Calculated properties

cubic O₃Y₂ (Ia-3), N–N defect pair (N_O–N_O), charge +2, spin 1, about C2 symmetry, nucleus: Y with 5 O at 2.17 to 2.28 Å and 1 N at 2.56 Å, 2.56 Å from the atom with the most spin, mean of 4 alike by DFT-HSE06 (remark: the isotropic part lacks core polarization) => isotropic ⁸⁹Y hyperfine coupling a -9.59 MHz, axial ⁸⁹Y hyperfine coupling b (A∥ = a + 2b) -1.32 MHz